DFT results

crystal & space group & functional & remark & result \\
\hline
SrAg2SiSe3S & P1, No. 1 & r2SCAN+rVV10 and r2SCAN & signs depend on the cell's orientation & piezoelectric tensor component e21 0.00 C/m²; piezoelectric tensor component e22 -0.04 C/m²; piezoelectric tensor component e23 0.12 C/m²; piezoelectric tensor component e24 -0.01 C/m²; piezoelectric tensor component e25 0.07 C/m²; piezoelectric tensor component e26 0.03 C/m² \\
yttrium tungsten oxide (YWO4) & C2, No. 5 & r2SCAN+U and HSE06 & signs depend on the cell's orientation & piezoelectric tensor component e14 -0.87 C/m²; piezoelectric tensor component e16 0.56 C/m²; piezoelectric tensor component e21 0.66 C/m²; piezoelectric tensor component e22 0.29 C/m²; piezoelectric tensor component e23 -0.09 C/m²; piezoelectric tensor component e25 0.04 C/m² \\
zinc beryllium telluride (ZnBeTe2) & Cm, No. 8 & r2SCAN+rVV10 and r2SCAN & signs depend on the cell's orientation & piezoelectric tensor component e31 -0.05 C/m²; piezoelectric tensor component e32 0.07 C/m²; piezoelectric tensor component e33 -0.05 C/m²; piezoelectric tensor component e35 0.06 C/m² \\
zinc manganese indium sulfide (ZnMnIn4S8) & Cm, No. 8 & r2SCAN+rVV10 and PBEsol+U & signs depend on the cell's orientation & piezoelectric tensor component e31 -0.03 C/m²; piezoelectric tensor component e32 -0.05 C/m²; piezoelectric tensor component e33 0.04 C/m²; piezoelectric tensor component e35 0.01 C/m² \\
manganese gallium aluminum selenide (MnGaAlSe4) & I-4, No. 82 & r2SCAN+rVV10 and HSE06 & signs depend on the cell's orientation & piezoelectric tensor component e14 0.09 C/m²; piezoelectric tensor component e15 0.01 C/m²; piezoelectric tensor component e31 -0.01 C/m²; piezoelectric tensor component e36 0.15 C/m² \\
Mn3SiS2F6 & C2, No. 5 & r2SCAN+U and HSE06 & signs depend on the cell's orientation & piezoelectric tensor component e14 0.25 C/m²; piezoelectric tensor component e16 -0.34 C/m²; piezoelectric tensor component e21 -0.07 C/m²; piezoelectric tensor component e22 -0.03 C/m²; piezoelectric tensor component e23 -0.15 C/m²; piezoelectric tensor component e25 0.14 C/m² \\
Ag2ZnSiO4 & Pc, No. 7 & r2SCAN & signs depend on the cell's orientation & piezoelectric tensor component e11 0.56 C/m²; piezoelectric tensor component e12 -0.28 C/m²; piezoelectric tensor component e13 -0.39 C/m²; piezoelectric tensor component e15 -0.15 C/m²; piezoelectric tensor component e24 0.10 C/m²; piezoelectric tensor component e26 -0.15 C/m² \\
bismuth copper aluminum selenide (BiCu2AlSe4) & I-42m, No. 121 & r2SCAN+rVV10 and r2SCAN & signs depend on the cell's orientation & piezoelectric tensor component e14 0.83 C/m²; piezoelectric tensor component e36 0.20 C/m² \\
CdIn2SiAs4 & I-42m, No. 121 & r2SCAN+rVV10 and r2SCAN & signs depend on the cell's orientation & piezoelectric tensor component e14 -0.08 C/m²; piezoelectric tensor component e36 0.08 C/m² \\
CaSc2MoO6 & P1 & r2SCAN+U and HSE06 & signs depend on the cell's orientation & piezoelectric tensor component e11 0.29 C/m²; piezoelectric tensor component e12 -0.36 C/m²; piezoelectric tensor component e13 -0.02 C/m²; piezoelectric tensor component e14 -0.03 C/m²; piezoelectric tensor component e15 -0.12 C/m²; piezoelectric tensor component e16 -0.02 C/m² \\
RuSeS & P2_13, No. 198 & r2SCAN & signs depend on the cell's orientation & piezoelectric tensor component e14 0.04 C/m² \\
gadolinium yttrium oxide (Gd3Y5O12) & P1, No. 1 & r2SCAN and HSE06 & signs depend on the cell's orientation & piezoelectric tensor component e21 0.01 C/m²; piezoelectric tensor component e22 0.01 C/m²; piezoelectric tensor component e23 0.00 C/m²; piezoelectric tensor component e24 0.00 C/m²; piezoelectric tensor component e25 0.00 C/m²; piezoelectric tensor component e26 0.01 C/m² \\